Computed values

formula; theory; remark; Ru-C distance in the transition state (breaking bond) [Å]; magnitude of the transition state's imaginary frequency (rigid slab) [cm-1]; net Bader charge on the adsorbate in the transition state [e]; zero-point correction to the forward barrier [eV]
on Ru(10-15), the step Ru(CH3C(CH)CHC(CH2)CH3)(a) → Ru(a) + CH3C(CH)CHC(CH2)CH3(a); rev-vdW-DF2; the barrier may be far too high, as the path may not begin at the reactant's lowest pose; 3.02; 151; -0.67; -0.07